Calculated properties

H/Si(001)-(2×1) (fully covered apart from the reacting sites), band of the Si-Cl stretch of Cl bonded to Si (one mode per cell) at the reacting site after the step BCl3(g) → BCl2* + Cl* (at the two atoms of one dimer (bare Si and bare Si)), cell covering 2.4 square nanometres
functional: r²SCAN+rVV10
remark: the product may have lower forms
d_avg of the bonds involved in the stretching mode: 2.082 Å
axial component of the bond's Cartesian interatomic force constant: 13.2 eV/Å²

amorphous SiO2 with a surface OH density of 4.1 nm⁻², band of the C-C stretch of CH bonded to two C and Hf (the lower in wavenumber of 2 such; one mode per cell) at the reacting site before the step O-H* + O-Hf(C5H5)(NMe2)2* → (O)2Hf(C5H5)(NMe2)* + HNMe2 (earlier: HfCp(NMe2)3 binds at O-H and loses NMe2 as HNMe2), cell covering 1.5 square nanometres
functional: rev-vdW-DF2
remark: one small patch, and a learned potential made the glass
d_avg of the bonds involved in the stretching mode: 1.421 Å

amorphous InGaZnO4 with a surface OH density of 6.9 nm⁻², band of the Si-O stretch of O bonded to Ga and Si (one mode per cell) at the reacting site before the step O-H* + O-Si(SiCl3)Cl2* → (O)2Si(SiCl3)Cl* + HCl (earlier: Si2Cl6 binds at O-H and loses Cl as HCl; SiCl3 = trichlorosilyl), cell covering 1.2 square nanometres
functional: r²SCAN+rVV10
remark: one small patch, and a learned potential made the glass
d_avg of the bonds involved in the stretching mode: 1.589 Å
axial component of the bond's Cartesian interatomic force constant: 33.6 eV/Å²

amorphous HfO2 with 6.7 OH per nm², band of the O-H stretch of weakly hydrogen-bonded OH bonded to two Hf (the lower in wavenumber of 2 such; one mode per cell) at the reacting site before the step O-HfCl3* + H2O → O-HfCl2(OH)* + HCl (earlier: HfCl4 binds at O-H and loses Cl as HCl), 1.2 nm² cell
functional: PBEsol
remark: one small patch, and a learned potential made the glass
d_avg of the bonds involved in the stretching mode: 0.984 Å

bare Mo(110), band of the symmetric C-H stretch of CH3 bonded to Al (one mode per cell) at the reacting site after the step AlMe2(OiPr) → AlMe(OiPr)* + Me*, 1.1 nm² cell
functional: PBEsol
remark: the product may have lower forms
d_avg of the bonds involved in the stretching mode: 1.104 Å

H-terminated Ge(111) (one H per surface Ge atom), band of the Ge-H stretch of GeH bonded to three Ge (the lower in wavenumber of 2 such; 2 modes per cell) at the reacting site after the step Ge-H* + SiMe3(NMe2) → Ge-SiMe3* + HNMe2, cell covering 1.2 square nanometres
functional: rev-vdW-DF2
remark: the product may have lower forms
d_avg of the bonds involved in the stretching mode: 1.564 Å

β-Si3N4(10-10) covered with NH2 (4.5 nm⁻²) and NH (4.5 nm⁻²), band of the Si-N stretch of NH2 bonded to Hf and Si (mixed with the wag of NH2 bonded to Si; 2 modes per cell) at the reacting site after the step N-H* + Hf(NMe2)4 → N-Hf(NMe2)3* + HNMe2, cell covering 1.3 square nanometres
functional: rev-vdW-DF2
remark: the product may have lower forms
d_avg of the bonds involved in the stretching mode: 1.786 Å

θ-TaN(0001), with a full layer of NH in the places of the next N, band of the N-H stretch of NH bonded to three Ta (12 modes per cell), cell covering 0.9 square nanometres
functional: rev-vdW-DF2
remark: an idealized termination
d_avg of the bonds involved in the stretching mode: 1.023 Å

bare (10-10) surface of AlN, band of the symmetric Si-C stretch of CH3 bonded to Si (mixed with the antisymmetric Al-N stretch of N bonded to three Al and Si; the lower in wavenumber of 2 such; one mode per cell) at the reacting site after the step SiMe3(NMe2) → SiMe3* + NMe2*, cell covering 0.9 square nanometres
functional: rev-vdW-DF2
remark: the product may have lower forms
d_avg of the bonds involved in the stretching mode: 1.879 Å

clean Ru(0001), band of the symmetric Ru-N stretch of N bonded to two C and two Ru (mixed with the motion of the slab's own bonds; one mode per cell) at the reacting site after the step SiMe3* → SiMe2* + Me* (earlier: SiMe3(NMe2) dissociates at its bond to NMe2), cell covering 1.0 square nanometres
functional: rev-vdW-DF2
remark: the product may have lower forms
d_avg of the bonds involved in the stretching mode: 2.147 Å

OH/H2O-terminated GaN(0001) (3:1 ratio, all surface Ga atoms capped), band of the O-H stretch of OH bonded to Ga (2 modes per cell), cell covering 1.0 square nanometres
functional: PBEsol
remark: the slab has an unscreened polarization field; another conformer than in r2SCAN+rVV10
d_avg of the bonds involved in the stretching mode: 0.975 Å

clean Ir(111), band of the C-C stretch of CH bonded to two C and Ir (mixed with the bend of CH bonded to two C and Ir; the 2nd highest in wavenumber of 3 such; one mode per cell) at the reacting site after the step RuCp2 → Ru(C5H5)* + C5H5*, cell covering 1.0 square nanometres
functional: r²SCAN+rVV10
remark: the product may have lower forms
d_avg of the bonds involved in the stretching mode: 1.479 Å
axial component of the bond's Cartesian interatomic force constant: 20.8 eV/Å²
portion of the band attributable to the stated motion: 42 %

hydroxylated m-ZrO2(-111) (4.5 μ-OH per nm²), band of the O-H stretch of OH bonded to two Zr (one mode per cell) at the reacting site after the step O-H* + HfCl4 → O-HfCl3* + HCl, cell covering 1.3 square nanometres
functional: rev-vdW-DF2
remark: the product may have lower forms
d_avg of the bonds involved in the stretching mode: 0.978 Å

clean α-Al2O3(0001) surface, band of the symmetric Mo-F stretch of F bonded to Mo (mixed with the Al-O stretch of O bonded to three Al and Mo; one mode per cell) at the reacting site after the step MoF6 → MoF5* + F*, cell covering 1.4 square nanometres
functional: PBEsol
remark: the product may have lower forms
d_avg of the bonds involved in the stretching mode: 1.844 Å

bare W(110), band of the Hf-Cl stretch of Cl bonded to Hf (one mode per cell) at the reacting site after the step HfCl4 → HfCl3* + Cl*, 1.1 nm² cell
functional: PBEsol
remark: the product may have lower forms
d_avg of the bonds involved in the stretching mode: 2.329 Å

bare Cu(111), band of the S-C stretch of CH2 bonded to C and S (one mode per cell) at the reacting site after the step EtSH → SEt* + H* (EtSH dissociates at a bond to H), 0.9 nm² cell
functional: r²SCAN+rVV10
remark: the product may have lower forms
d_avg of the bonds involved in the stretching mode: 1.855 Å
axial component of the bond's Cartesian interatomic force constant: 8.2 eV/Å²

bare rutile TiO2(110), band of the symmetric Mo-O stretch of O bonded to Mo and two Ti (mixed with the Mo-O stretch of O bonded to Mo and Ti; one mode per cell) at the reacting site after the step MoO2Cl2 → MoO2Cl* + Cl*, 1.1 nm² cell
functional: PBEsol
remark: the product may have lower forms
d_avg of the bonds involved in the stretching mode: 1.906 Å

Si0.5Ge0.5(100) with OH on the Si atom and H on the Ge atom of every dimer, alternating sides along the row, band of the Si-O stretch of O bonded to Hf and Si (mixed with the symmetric N-C stretch of CH3 bonded to N; Hf-O stretch of O bonded to Hf and Si; one mode per cell) at the reacting site after the step O-H* + Hf(NMe2)4 → O-Hf(NMe2)3* + HNMe2, cell covering 1.2 square nanometres
functional: r²SCAN+rVV10
remark: one random arrangement of the alloy; the product may have lower forms
d_avg of the bonds involved in the stretching mode: 1.617 Å
axial component of the bond's Cartesian interatomic force constant: 27.8 eV/Å²
portion of the band attributable to the stated motion: 56 %

MgO(111) covered with bridging OH at 13.1 per square nanometre, band of the O-H stretch of OH bonded to three Mg (2 modes per cell) at the reacting site after the step O-H* + Hf(NMe2)4 → O-Hf(NMe2)3* + HNMe2, cell covering 0.9 square nanometres
functional: r²SCAN+rVV10
remark: the product may have lower forms
d_avg of the bonds involved in the stretching mode: 0.957 Å
axial component of the bond's Cartesian interatomic force constant: 51.5 eV/Å²

OH-terminated 4H-SiC(0001) (one OH per surface Si atom), band of the Si-O stretch of O bonded to Hf and Si (mixed with the Si-O stretch of OH bonded to Si; one mode per cell) at the reacting site after the step O-H* + HfCl4 → O-HfCl3* + HCl, cell covering 1.0 square nanometres
functional: r²SCAN+rVV10
remark: an idealized termination; the product may have lower forms
d_avg of the bonds involved in the stretching mode: 1.624 Å
axial component of the bond's Cartesian interatomic force constant: 24.9 eV/Å²
portion of the band attributable to the stated motion: 52 %